DFT results

Q: What does HSE06 give for K₃ThU₂O₉ [#156]?
A: The sizes of the largest moments within atomic spheres (U) is 0.87 μB.

Task: estimate the r2SCAN+rVV10 result for Mg(XeF₂)₂(AsF₆)₂ [#55].
Answer: electrons per atom (filled shells, F 2p) 5.6 and band centre from the valence band top (filled shells, F 2p) -2.85 eV

Task: estimate the r2SCAN+rVV10 result for SrYBi [#139].
Answer: log moment slope with log volume -0.33 and hydrostatic bulk modulus 38.8 GPa

Q: What does r²SCAN give for CaPt2GaSi [P4/nmm]?
A: The states at Fermi level with spin-orbit coupling is 0.53 per eV per atom.

Task: estimate the r²SCAN result for Sc₃Pd₂AuIn₃ [#189].
Answer: unscreened plasma energy of free electrons 3.22 eV, least unscreened plasma energy over polarisations 1.99 eV, lowest plasmon 11.53 eV, plasmonic quality −ε1/ε2 at 633 nm 0.27, sunlight absorbed by an opaque piece 43 % and daylight through a 10 nm film 25 %

Task: estimate the r²SCAN result for Sc4SiTe2Se [P2/m].
Answer: unscreened plasma energy of free electrons 3.36 eV, least unscreened plasma energy over polarisations 2.50 eV, lowest plasmon 16.82 eV, sunlight absorbed by an opaque piece 60 %, daylight through a 10 nm film 42 % and width of hyperbolic range 0.20 eV

Task: estimate the r2SCAN+rVV10 shifted to the HSE06 gap result for C18H38FeN14Ni [P-1].
Answer: refractive index at 589 nm (at 35° from c) 1.68, refractive index at 589 nm (at 40° from a) 1.68 and refractive index at 589 nm (at 31° from b) 1.69

Task: estimate the r²SCAN result for SnP₄O₁₂ [#15].
Answer: electrons per atom (filled shells, O 2p) 5.0 and band centre from the valence band top (filled shells, O 2p) -2.92 eV

Task: estimate the r²SCAN result for Zr₄C₂BiAs [#187].
Answer: absorption of a small sphere in water (400 to 700 nm) 18 μm²/μm³ and absorption of a small sphere in water (700 to 1350 nm) 4.8 μm²/μm³

Task: estimate the r²SCAN result for ZnIrTeO₆ [#163].
Answer: hole mass (in the ab plane) 1.9 m_e

Task: estimate the r2SCAN+rVV10 result for C11H15BO3 [P-1].
Answer: computed band gap 3.65 eV

Task: estimate the r2SCAN shifted to the HSE06 gap result for K₃La(AsO₄)₂ [#4].
Answer: refractive index at long wavelengths 1.70, electronic permittivity 2.88, refractive index at 589 nm 1.71, birefringence at long wavelengths 0.007, birefringence at 589 nm 0.007 and Abbe number 53

Q: What does r²SCAN give for La5Ag2C2 [Pbam]?
A: The electrons per atom (filled shells, La 5d) is 2.1, the band centre from the Fermi level (filled shells, La 5d) is -1.52 eV, the electrons per atom (filled shells, La 4f) is 0.1, the band centre from the Fermi level (filled shells, La 4f) is -1.56 eV, the electrons per atom (filled shells, Ag 4d) is 9.7 and the band centre from the Fermi level (filled shells, Ag 4d) is -5.03 eV.

Q: What does r²SCAN give for CrB-type ThRh?
A: The computed band gap with spin-orbit coupling is 0.00 eV.
Measurements on ThRh (Cmcm) find a band gap of 0 eV (B_f, a metal, no gap).

Q: What does r²SCAN give for YBi₃Ti₃O₁₂ [#7]?
A: The volume is 12.7 Å³/atom.

Q: What does r²SCAN give for Gd₃ZnO [#221]?
A: The colour CIELAB (L*) is 76, the colour CIELAB (a*) is 1, the colour CIELAB (b*) is 6 and the colour CIELAB (C*) is 6.